Calculated properties

At the CCSD(T)//PBE0-D3(BJ) level, the gas-phase reaction Ga(iPr)Cl2 → GaHCl2 + propene (remark: not checked against measurements) shows a reaction enthalpy at 298 K of 110.7 kJ/mol. At the optB88-vdW//PBE0-D3(BJ) level, the gas-phase reaction Al(CH3CH(CH2)CH3)2Cl → AlCl + CH3CH(CH3)CH2CH2CH(CH3)CH3 (remark: not checked against measurements) shows a reaction enthalpy at 298 K of 82.2 kJ/mol. According to ωB97M-V//ωB97X-D3(BJ), the gas-phase abstraction Ru(C2H5)Cp(CO)2 + OH → Ru(CH3CH)Cp(CO)2 + H2O (remark: this method missed its lab check on transition metals' reaction enthalpies) has a reaction enthalpy at 298 K of -85.6 kJ/mol, a Gibbs energy of reaction at 100 °C and 1 bar of -92.6 kJ/mol, a Gibbs energy of reaction at 200 °C and 1 bar of -94.3 kJ/mol, a Gibbs energy of reaction at 300 °C and 1 bar of -96.1 kJ/mol and a Gibbs energy of reaction at 400 °C and 1 bar of -97.8 kJ/mol. According to rev-vdW-DF2//PBE0-D3(BJ), the gas-phase reaction Al(Me-amd)(C2H5)2 → Al(Me-amd) + CH3CH2CH2CH3 (Me-amd: N,N'-dimethylacetamidinate) (remark: not checked against measurements) has a reaction enthalpy at 298 K of 132.9 kJ/mol. At the PBE0-D3(BJ)//ωB97X-D3(BJ) level, the gas-phase reaction Si(OCH3)3(CH2CH2CH3) + SiH(OSiH3)3 → SiH(OCH3)2(CH2CH2CH3) + Si(OCH3)(OSiH3)3 (second reactant: a molecular model of a hydride; surface modeled: silica) (remark: not checked against measurements) shows a reaction enthalpy at 298 K of 0.5 kJ/mol. According to r2SCAN-D4//PBE0-D3(BJ), the gas-phase reaction SiH2(NEt2)2 → SiH2(NHEt)(NEt2) + C2H4 (remark: not checked against measurements) has a reaction enthalpy at 298 K of 77.2 kJ/mol. According to CCSD(T)//ωB97X-D3(BJ), the formation of Mo(OH)F4I from MoOF4 and HI via gas-phase addition (remark: not checked against measurements) has a reaction enthalpy at 298 K of 85.1 kJ/mol. According to r2SCAN-D4//ωB97X-D3(BJ), the gas-phase formation of AlClF2 and BCl2F from AlF3 and BCl3 via ligand exchange (remark: not checked against measurements) has a reaction enthalpy at 298 K of -38.7 kJ/mol. According to ωB97M(2)//PBE0-D3(BJ), the gas-phase reaction CH3C(CH3)O → CH3CO + CH3 has a reaction enthalpy at 298 K of 355.5 kJ/mol. According to ωB97M-V//PBE0-D3(BJ), the gas-phase reaction GeMe3(OEt) → GeHMe3 + MeCHO (remark: not checked against measurements) has a reaction enthalpy at 298 K of 104.2 kJ/mol, a Gibbs energy of reaction at 298 K and 1 bar of 56 kJ/mol, a Gibbs energy of reaction at 500 K and 1 bar of 21 kJ/mol and a Gibbs energy of reaction at 700 K and 1 bar of -14 kJ/mol. According to r2SCAN-D4//ωB97X-D3(BJ), the reaction of Sn(CH3)4 with SiH4 to form Sn(SiH3)(CH3)3 and CH4 in the gas phase (remark: not checked against measurements) has a reaction enthalpy at 298 K of -45.9 kJ/mol. According to r2SCAN-D4//ωB97X-D3(BJ), the gas-phase ligand exchange TiCl4 + Al(CH3)3 → Ti(CH3)Cl3 + Al(CH3)2Cl (remark: not checked against measurements) has a reaction enthalpy at 298 K of -10.9 kJ/mol. According to CCSD(T)//PBE0-D3(BJ), the gas-phase reaction Pd(acac)2 + H2O → Pd(OH)(acac) + Hacac (acac: acetylacetonato) (remark: not checked against measurements) has a reaction enthalpy at 298 K of 188.9 kJ/mol. According to ωB97M(2)//PBE0-D3(BJ), the gas-phase reaction GaCl2(OMe) → GaHCl2 + HCHO (remark: not checked against measurements) has a reaction enthalpy at 298 K of 127.1 kJ/mol. According to ωB97M-V//PBE0-D3(BJ), the gas-phase reaction BCl2(NEtMe) → BHCl2 + MeN=CHMe (remark: not checked against measurements) has a reaction enthalpy at 298 K of 211.4 kJ/mol, a Gibbs energy of reaction at 298 K and 1 bar of 160 kJ/mol, a Gibbs energy of reaction at 500 K and 1 bar of 124 kJ/mol and a Gibbs energy of reaction at 700 K and 1 bar of 88 kJ/mol. At the PBE0-D3(BJ) level, the gas-phase reaction SiHMe(OEt)2 → SiHMe(OH)(OEt) + C2H4 (remark: not checked against measurements) shows a reaction enthalpy at 298 K of 68.8 kJ/mol and a reaction entropy at 298 K and 1 bar of 162 J/(mol K).